## monoclinic ZnCd$_{3}$S$_{3}$Se (Cm)
SevenNet-l3i5+D3(BJ) (machine-learned potential) results
atomic volume: 24.6 Å³ per atom

## ZnMoN2 (P63/mmc), (11-20) surface, 7.2 Å film
HSE06 results
electron affinity: 3.51 eV

## rhombohedral Ga$_{2}$CuPt$_{4}$La (R$\bar{3}$m), (11$\bar{2}$0) slab, 6.4 Å film
PBEsol results
surface energy σ: 1.44 J m⁻²

## monoclinic Cu$_{2}$Y$_{2}$O$_{5}$ (C2/m), (100) slab, 17.2 Å film
r2SCAN results
E$_{vac}$ − E$_{F}$: 4.87 eV

## In3N2P (Cmc21), Cd substituting for In (site 3 of 3), 1 in 12
OFR2 results
remark: doubtful: it includes the strain energy of another functional's geometry
substitutional energy: 1.08 eV

## tetragonal In$_{2}$Ti$_{4}$Hf$_{2}$C (I4/mmm), (101) slab, 9.8 Å film
PET-OMAD-S (machine-learned potential) results
surface energy σ: 1.59 J m⁻²

## cubic InPt$_{4}$Ce (F$\bar{4}$3m)
r2SCAN+rVV10 results
theoretical bandgap energy: 0.00 eV
measured: band gap 0 eV (cubic, a metal, no gap)

## trigonal NaGeBiTe$_{3}$ (P3m1), neutral Ge self-interstitial, 24-atom cell
BLYP results
theoretical largest eigenvalue gap in the neighborhood of the Fermi level: 0.355 eV
theoretical gap between the highest occupied and lowest unoccupied levels: 0.000 eV

## orthorhombic Ni$_{2}$Pt$_{3}$Co$_{3}$ (Immm), (010) slab, 9.3 Å film
HSE06 results
remark: doubtful: it includes the strain energy of another functional's geometry
surface energy σ: 1.91 J m⁻²

## tetragonal PbClI (P4/nmm), (100) slab, 11.8 Å film
r2SCAN+rVV10 results
theoretical min. direct gap: 2.890 eV

## trigonal VSiC$_{2}$ (P3m1), neutral vacant C site (site 1 of 6), 48-atom cell
PBEsol results
density of states N(E) averaged over approximately E$_{F}$ ± 0.4 eV: 0.390 states/eV per atom

## trigonal NbTa$_{2}$HfN$_{4}$ (P3m1), (11$\bar{2}$0) slab, 7.5 Å film
mBEEF results
E$_{vac}$ − E$_{F}$: 4.12 eV

## BaCuAs (P213)
HSE06 results
theoretical largest eigenvalue gap in the neighborhood of the Fermi level: 1.317 eV
theoretical gap between the highest occupied and lowest unoccupied levels: 1.317 eV

## monoclinic TiHf$_{3}$Br$_{10}$I$_{2}$ (Cm)
rVV10 results
remark: doubtful
formation energy from the elements: -1.52 eV/atom

## SnAuNiSb, (11$\bar{2}$0) slab, about 10 Å thick (on the ordered crystal's own axes), with In for the outermost Sn
SG4 results
density of states N(E) averaged over approximately E$_{F}$ ± 0.2 eV: 0.546 states/eV per atom

## B1 MgSe
PBEsol results
atomic volume: 20.2 Å³ per atom

## Mg6In2N (P4/mmm), neutral Ne interstitial, 36-atom cell, from the pure elements
r2SCAN results
energy of formation: 2.66 eV

## K2NiF4-type VSr$_{2}$O$_{4}$, Cr on the vanadium site, 1 in 5
r2SCAN results
a-axis lattice constant: 3.806 Å
length of lattice vector c: 12.63 Å
doped-site bond distance d$_{avg}$, averaged over the 6 nearest neighbours: 1.970 Å
ΔV$_{atom}$/V$_{atom}$: 0.052 %

## tetragonal RhYBC (P4/nmm), neutral Rh self-interstitial, 32-atom cell
PBEsol results
density of states N(E) averaged over approximately E$_{F}$ ± 0.4 eV: 0.426 states/eV per atom

## tetragonal CuCoTi$_{2}$ (P4mm), (110) slab, 4.3 Å film
PBEsol+DMFT results
largest persistent d-electron local moment in the paramagnet: 0.308 Bohr magnetons
largest instantaneous d-shell magnetic moment: 1.718 Bohr magnetons
m*/m$_{band}$: 1.348

## trigonal Zn$_{3}$CdS$_{3}$Se (P3m1), neutral vacant S site (next to 3 Cd and 1 Zn), 32-atom cell, from the pure elements
r2SCAN results
energy of formation: 2.46 eV

## orthorhombic NiRhMo$_{2}$ (Pmmm)
r2SCAN results
formation energy from the elements: -0.07 eV/atom

## tetragonal Hg$_{3}$STe$_{2}$ (I$\bar{4}$m2), (100) slab, 6.7 Å film
TASK results
electron affinity: 4.14 eV

## FeCo5 (P-62m), (10-10) surface, 11.1 Å film
PBEsol results
density of states N(E) averaged over approximately E$_{F}$ ± 0.2 eV: 0.994 states/eV per atom
spin polarisation near the Fermi level: -60.73 %
largest atomic spin magnetic moment: 2.480 Bohr magnetons